Computed values

KNaYF5 in C2/c, #15; r²SCAN; Na NQCC (absolute value): 2.43 MHz; highest zero-field quadrupole resonance frequency of the Na nuclei: 1.28 MHz; main component V_zz of the EFG tensor at Y: 6.51 ×10²¹ V/m²; electric field gradient asymmetry η at the yttrium nucleus: 0.88
LaNiIrGa2 in I-4m2, #119; r²SCAN; Ni NQCC (absolute value): 8.38 MHz; highest zero-field quadrupole resonance frequency of the Ni nuclei: 4.19 MHz; main component V_zz of the EFG tensor at Ga: -4.40 ×10²¹ V/m²; electric field gradient asymmetry η at the gallium nucleus: 0.04; Ga NQCC (absolute value): 18.2 MHz; highest zero-field quadrupole resonance frequency of the Ga nuclei: 9.10 MHz
CsHgNbCl6 in P312, #149; r2SCAN+rVV10; Nb NQCC (absolute value): 1.10 MHz; highest zero-field quadrupole resonance frequency of the Nb nuclei: 0.184 MHz; main component V_zz of the EFG tensor at Cl: 7.41 ×10²¹ V/m²; electric field gradient asymmetry η at the chlorine nucleus: 0.43; Cl NQCC (absolute value): 14.6 MHz; highest zero-field quadrupole resonance frequency of the Cl nuclei: 7.53 MHz
Sc2TiGaC in P4/mmm, #123; r²SCAN; Ti NQCC (absolute value): 94.7 MHz; highest zero-field quadrupole resonance frequency of the Ti nuclei: 20.3 MHz; main component V_zz of the EFG tensor at Ga: -2.43 ×10²¹ V/m²; electric field gradient asymmetry η at the gallium nucleus: 0.00; Ga NQCC (absolute value): 10.0 MHz; highest zero-field quadrupole resonance frequency of the Ga nuclei: 5.02 MHz